| Crystal | Symmetry | Functional | g(E_F) [per eV per atom] |
|---|---|---|---|
| La2Ni3IrGa4 | P-4m2 | r²SCAN | 0.65 |